Crystal & Case & Method & Remark & Result \\
\hline
antipolar o-ZrO$_2$ (211) film (Pbca, freestanding, 5 cation layers thick) & orientation given for a 10.1 × 5.3 × 5.1 Å bulk cell, uncapped film at its equilibrium in-plane lattice constants, areas referred to the as-cut film & r2SCAN+rVV10 & not checked against measurements & mean cation q$_{Bader}$ (cation layer 1 from the surface, two-face average) 2.65 e; mean cation q$_{Bader}$ (cation layer 2 from the surface, two-face average) 2.68 e; mean cation q$_{Bader}$ (cation layer 3 from the surface, two-face average) 2.68 e \\
polar o-phase (Pca21) HfO$_2$ (101) film with 8 layers of metal ions and vacuum on both sides & c as the polar axis, biaxial strain of +1.5%, no adsorbates & r2SCAN+rVV10 & not checked against measurements; it may have no barrier to the lower form; only metastable & cation Bader charge averaged over cation layer 1 (layer 1 at the positive polar face) 2.57 e; cation Bader charge averaged over cation layer 2 (layer 1 at the positive polar face) 2.64 e; cation Bader charge averaged over cation layer 3 (layer 1 at the positive polar face) 2.66 e; cation Bader charge averaged over cation layer 4 (layer 1 at the positive polar face) 2.67 e; cation Bader charge averaged over cation layer 5 (layer 1 at the positive polar face) 2.66 e; cation Bader charge averaged over cation layer 6 (layer 1 at the positive polar face) 2.67 e \\
slab model of the tetragonal Hf$_{0.5}$Zr$_{0.5}$O$_2$ (101) surface (P42/nmc, free-standing, 5 cation layers) & planes indexed in a 3.6 × 3.6 × 5.2 Å lattice, alternating hafnium and zirconium planes, 2 F replacing oxygen at each of 2 site(s) per 45 Å² per face & r2SCAN+rVV10 & not checked against measurements & layer-averaged cation Bader charge (cation layer 1, numbered from the side with the higher vacuum level) 2.69 e; layer-averaged cation Bader charge (cation layer 2, numbered from the side with the higher vacuum level) 2.68 e; layer-averaged cation Bader charge (cation layer 3, numbered from the side with the higher vacuum level) 2.68 e; layer-averaged cation Bader charge (cation layer 4, numbered from the side with the higher vacuum level) 2.68 e; layer-averaged cation Bader charge (cation layer 5, numbered from the side with the higher vacuum level) 2.69 e \\